[HSE06 on r2SCAN geometries] amorphous multicomponent oxide with In, Ga and Zn cations in a mole ratio of 2:1:1, O atom (bonded to 3 In and 1 Ga; 2.90 Å from the defect) at interstitial H (charge +1; as a hydroxyl; nearest metals Zn at 2.3 Å, In at 2.6 Å, In at 2.7 Å, In at 2.9 Å and In at 2.9 Å) (remark: such values missed their lab check; a learned potential made the glass): oxygen-17 quadrupolar coupling C_Q = -2.12 MHz
[binary-encounter-Bethe (BEB) theory on Hartree-Fock orbitals with an ωB97M-V threshold] gaseous TaO2Br, name: bromodioxotantalum (remark: not checked against measurements; Hartree-Fock's electronic state may differ from DFT's): Maxwellian EII rate coefficient at kT_e = 2 eV = 1.7e-16 m³/s, Maxwellian EII rate coefficient at kT_e = 3 eV = 1.7e-15 m³/s, Maxwellian EII rate coefficient at kT_e = 5 eV = 1.2e-14 m³/s, Maxwellian EII rate coefficient at kT_e = 10 eV = 6.8e-14 m³/s
[r2SCAN+rVV10] bare C54-TiSi2(001) (remark: the thin slab distorts; the surface is metastable, as it has a lower form): Ti d-band center relative to E_F, topmost layer = 1.00 eV
[vdW-DF2] ZrCp(NMe2)3 adsorbed on bare TiN(100), intact molecule, surface coverage 0.86 nm^-2 (remark: the same calculation in r2SCAN+rVV10 missed its lab check): ΔE_ads (negative means binding) = -1.27 eV
[rev-vdW-DF2] adlayer of TaCp on Al-terminated Al3Ta(110), supercell area of 1.86 nm² (remark: not checked against measurements; the program warned about an electronic state): E_f per adsorbate at 3.8 nm⁻² (average, referenced to Ta(s), CH4(g) and H2(g)) = 4.94 eV
[CCSD(T)//ωB97X-D3(BJ)] gas-phase dissociative electron attachment e⁻ + SiMe3(nPr) → SiMe2(nPr) + CH3⁻ (remark: not checked against measurements): thermochemical threshold at 0 K = 3.90 eV
[rev-vdW-DF2] the reaction Si2Cl6* → SiCl2SiCl3* + Cl* on Co/Si-terminated CoSi(100): transition-state Si–Cl bond length for the bond being broken = 2.87 Å, transition-state imaginary-mode wavenumber with immobile slab atoms, sign dropped = 93 1/cm, net Bader charge on the adsorbate in the activated complex = -0.66 e, ZPE correction to the forward barrier = -0.01 eV
[ωB97M-V//ωB97X-D3(BJ)] gas-phase electron-impact dissociative ionization e + SnCl2I → SnClI⁺ + Cl + 2e (remark: not checked against measurements): thermochemical threshold at 0 K = 11.18 eV
[r2SCAN] Si, Hf_i, total magnetic moment 2 μB for q = +2 and 3 μB for q = +1 (remark: the spin is unsure): generalized coordinate change ΔQ, charge states +2/+1 = 0.92 amu^½ Å, maximum ionic displacement between the +2 and +1 charge states = 0.06 Å
[r2SCAN] InGaZnO4 with an amorphous structure, In atom (bonded to 5 O; 2.21 Å from the defect) at an O vacancy (charge +2; the missing O was bonded to 3 In; nearest metals In at 2.1 Å, In at 2.2 Å, In at 2.2 Å, Zn at 3.0 Å and In at 3.2 Å) (remark: such values missed their lab check, which had only other elements; a learned potential made the glass): ¹¹⁵In quadrupole coupling C_Q (eQV_zz/h) = -237 MHz, electric-field-gradient (EFG) asymmetry η = 0.65
[HISS] m-HfO2, N_O-H_i pair, O site with Hf coordination number 4 and average bond distance 2.20 Å, supercell moment 1 μB for charge -1, 0 μB for charge -2, metastable atomic arrangement for charge -1 (remark: one charge is never the lowest (negative U); the pair isn't bound at some charges; the host also self-traps holes; such values missed their lab check): E_em^vert (h⁺ capture, initial q = -2) = 1.57 eV, vertical absorption energy for exciting a valence band electron to the defect at charge -1 = 5.59 eV
[r2SCAN+rVV10] β-Si3N4(0001) with 6.0 NH2 and 6.0 NH per nm², reaction Hf-N-H* + Si2Cl6 → Hf-N-Si(SiCl3)Cl2* + HCl (next cycle's ligand exchange; following N-H* + HfCl4 → N-HfCl3* + HCl and then N-HfCl3* + NH3 → N-HfCl2(NH2)* + HCl and then N-HfCl2(NH2)* + NH3 → N-HfCl(NH2)2* + HCl and then N-HfCl(NH2)2* + NH3 → N-Hf(NH2)3* + HCl; the grafted Hf is bonded to one N and two NH2 of the surface; SiCl3 = trichlorosilyl), 1.50 nm² cell (remark: this method missed its lab check on barriers; a higher saddle may lie on the way; a lower path may exist): E_a (relative to the adsorbed state) = 0.53 eV, E_TS relative to separated reactants = -1.27 eV, reverse activation barrier with an intermediate as starting state = 0.04 eV, energetic span δE, max(E_j − E_i) with state j after state i, desorption included = 1.22 eV
[RPBE//PBE0-D3(BJ)] gas-phase reaction SiF(CH3)3 → SiF(CH2)(CH3)2 + H (remark: not checked against measurements): ΔH_rxn at 298 K = 401.2 kJ/mol
[r2SCAN+rVV10 on rescaled rev-vdW-DF2 geometries] N in place of one Si atom in the top plane of the Ni/Si-terminated NiSi(111) surface, axes b < a < c, N relaxes off the site (remark: the same calculation in rev-vdW-DF2 missed its lab check on pure metals): ΔE_sub (N from NH3(g) − 3/2 H2(g), Si to Si(s)) = 1.50 eV, segregation energy relative to the equivalent site 4.9 Å below the surface (negative if this site is favored) = -2.54 eV
[HSE06-D3//r2SCAN+rVV10] H2O adsorbed on hydroxylated monoclinic ZrO2(-111) with 4.5 × 10¹⁴ bridging OH per cm², intact molecule, surface coverage 0.75 nm^-2 (remark: not checked against measurements; a bond of the surface opens): ΔE_ads (negative means binding) = -1.21 eV
[r2SCAN ΔSCF on r2SCAN+rVV10 geometries] Al2O3 (amorphous, 7.2 surface OH per nm²), Ge atom (bonded to 4 Cl, and to O of the surface) of intact adsorbed GeCl4, adsorbate coverage of 0.90 per nm² (remark: not checked against measurements; one small patch, and a learned potential made the glass; the surface is metastable, as it has a lower form; a 3p hole stands in for the 3d one; a bond of the surface opens): Ge 3d5/2 core-level shift with respect to Ge bound to 4 Cl atoms in gaseous GeCl4 = -1.90 eV, initial-state component of the Ge 3d5/2 binding energy shift with respect to Ge coordinated by 4 Cl atoms in gaseous GeCl4 = -0.91 eV, final-state relaxation contribution to the Ge 3d5/2 chemical shift from germanium bonded to 4 chlorine atoms in the free GeCl4 molecule = -0.99 eV
[LDA] rutile TiO2 with 1 N for O and 1 interstitial H in 16 formula units, lowest arrangement found, stress-free, space group Cm (remark: not checked against measurements; the rutile cell can't hold a distortion that may lower it): theoretical band gap E_g = 1.93 eV
[PBE0-D3(BJ)//ωB97X-D3(BJ)] gaseous YCl2(OiPr), name: dichloro(isopropoxo)yttrium (remark: not checked against measurements): vertical IE = 9.86 eV, AIE = 9.22 eV, vertical EA = 0.99 eV, adiabatic electron affinity EA_ad = 1.13 eV, first VDE of the corresponding monoanion = 1.33 eV
[r2SCAN] interstitial oxygen in amorphous indium gallium oxide (In:Ga = 3:1), defect charge state -1, O forming 2.18, 2.31 and 2.37 Å bonds with In (remark: a learned potential made the glass): net Bader charge of that oxygen atom = -0.86 e
[PBE0-D3(BJ)//ωB97X-D3(BJ)] gas-phase dissociative electron attachment e⁻ + ZrCl3(OSiMe3) → ZrCl2(OSiMe3) + Cl⁻ (remark: not checked against measurements): thermochemical threshold at 0 K = 1.48 eV
[r2SCAN] layered hexagonal Al0.75Sc0.25N (layers constrained to be planar) co-doped with 8.33% Hf on the cation sublattice and 8.33% C on the anion sublattice, stress-free, Al32Sc12Hf4C4N44 SQS supercell, one configuration (remark: not checked against measurements): energy relative to the wurtzite-type (B4) structure = 106.5 meV per formula unit
[r2SCAN+rVV10] wurtzite AlN with Sr on 12.5% of the cation sites and Ge on 12.5% of the cation sites, stress-free, one quasi-random Al36Sr6Ge6N48 cell: clamped static relative permittivity perpendicular to the c axis = 9.41, ε_∥(0) for E ∥ c at fixed strain = 10.47
[PW6B95-D3(BJ)//ωB97X-D3(BJ)] the gas-phase oxidative addition NiCl2 + H2 → NiH2Cl2 (remark: the same calculation in ωB97M-V missed its lab check on transition metals' reaction enthalpies; a species has a lower, rearranged form; a species is a high-lying quintet, not what would really form): heat of reaction ΔH at 298 K = 384.3 kJ/mol
[r2SCAN+rVV10] clean InP(110) surface, reaction H2O(g) → OH* + H* (dissociative adsorption; OH goes to the In atom and H to the P atom) at two top atoms that surface each other across a trough (bare In and bare P), cell area 1.47 nm² (remark: this method missed its lab check on barriers): forward barrier from the adsorbed state = 0.88 eV, TS energy relative to isolated reactants = -0.10 eV, E_a (reverse) = 0.16 eV
[r2SCAN] beta-Ga2O3 (C2/m) containing 1.6×10²¹ tantalum atoms per cubic centimeter in place of 4.17% of its gallium atoms, periodically repeated neutral dopants, site with 6 O neighbors, r2SCAN lattice constants of the pristine host, no SOC (remark: not checked against measurements): ΔE_V on doping (host-core aligned) = -0.078 eV, Bloch spectral weight of the VB edge = 94 %, Ta-projected weight of the valence-band edge = 0.0 %, spin splitting at the top of the valence band (E_minority − E_majority) = 0.001 eV, host-core-aligned shift of the conduction band minimum (CBM) with doping = 0.012 eV, unfolded weight at the conduction band edge E_c = 90 %
[rev-vdW-DF2] W(110) with adsorbed HI: shortest I–W bond length between adsorbate and surface = 2.83 Å, I-H bond length of the adsorbed species = 1.73 Å
[harmonic transition-state theory on rev-vdW-DF2] ring opening of adsorbed cyclo[CCHCHCHCH] to adsorbed CHCHCHCCH on the mixed Hf/N-terminated HfN(100) surface (remark: this method missed its lab check on barriers; the program warned about an electronic state): log10(k_1/s⁻¹), forward step, T = 200 °C = -6.5, log10(k_1/s⁻¹), forward step, T = 300 °C = -3.1, log10(k_1/s⁻¹), forward step, T = 400 °C = -0.7, log10(k_−1/s⁻¹), reverse step, T = 300 °C = 5.9
[r2SCAN ΔSCF on r2SCAN+rVV10 geometries] gaseous N,N'-diisopropyl-N'',N''-dimethylguanidine (Hguan), N atom (bonded to H and 2 C), isolated-molecule calculation: N 1s core-electron binding energy (CEBE) relative to vacuum after calibration to a single measured line = 404.61 eV, N 1s core-level shift with respect to N bound to 3 H atoms in gaseous NH3 = -0.91 eV, initial-state component of the N 1s binding energy shift with respect to N coordinated by 3 H atoms in gaseous NH3 = 0.75 eV, final-state relaxation contribution to the N 1s chemical shift from nitrogen bonded to 3 hydrogen atoms in the free NH3 molecule = -1.66 eV
[HSE06 on r2SCAN+rVV10 geometries] yttrium-doped Hf0.5Zr0.5O2 in the polar Pca2_1 phase, Y on 6.25% of cation sites with compensating V_O on 1.56% of O sites, (001)-oriented film at -2% epitaxial strain, biaxial, one Hf15Zr15Y2O63 special quasirandom structure, uniform switching through the t-phase: theoretical band gap E_g (at the transition state) = 5.28 eV
[PBEsol] TiO2/GeO2 superlattice (rutile phase, (001) stacking), fully relaxed C2/m cell, repeat of 5 + 1 cation layers (remark: not checked against measurements): lowest Γ-point optical phonon frequency (36-atom cell, no LO-TO splitting) = 53 1/cm, highest Γ-point optical phonon frequency (36-atom cell, without LO-TO splitting) = 797 1/cm
[PW6B95-D3(BJ)//ωB97X-D3(BJ)] homogeneous gas reaction Ga(CH3)3 + SiCl2 → Ga(SiCl2CH3)(CH3)2 (bond insertion): heat of reaction ΔH at 298 K = -176.0 kJ/mol
[transition-state theory on HSE06-D3(BJ)//r2SCAN+rVV10] amorphous SiO2 with 4.1 OH per nm², reaction [C7H17NO2Si]H* + MoCl5 → [C7H17NO2Si]MoCl4* + HCl at a full inhibitor layer of (3-aminopropyl)triethoxysilane (bound by APTES + H* → SiC7H18NO2* + C2H6O; 1.4 per nm²), 1.45 nm² cell, gas at 10 Pa (remark: not checked against measurements; an unconfirmed saddle; one patch of a glass that a learned potential made; the separated products may be too high; the slab has a lower form; with estimated vibrations): log10 of the net rate per site in s⁻¹ at 250 °C, ignoring competing reactions = 2.7, log10 of the net rate per site in s⁻¹ at 400 °C, ignoring competing reactions = 2.1, log10 of the net rate per site in s⁻¹ at 550 °C, ignoring competing reactions = 1.8